## ordered W0.625Mo0.375SeS2(001) slab (space group C2, monoclinic), against: water
HSE06, as a correction to r2SCAN+rVV10 results
remark: the crystal distorts in a learned potential
ionisation energy calculated with HSE06: 5.59 eV
electron affinity χ calculated with HSE06: 3.80 eV